A surface In atom (bonded to 5 O, and to Cl of the adsorbate; 0.8 Å below the adsorbate-free surface's top heavy atom; one of 2 alike) beside reacted SiH2Cl2 (split into ClH2Si (on O) and Cl (on In)) on bare (111) slab of bixbyite-phase In$_{2}$O$_{3}$ (coverage 0.56 per nm²) was studied in PBEsol ΔSCF on r²SCAN+rVV10 geometries (remark: its lab check passed, but had no case like this; its calibration, in a metal, may not carry over; other products may be lower), where its In 3d5/2 binding energy (referenced to the vacuum level of the adsorbate-free surface, calibrated to one measured line) equals 449.28 eV.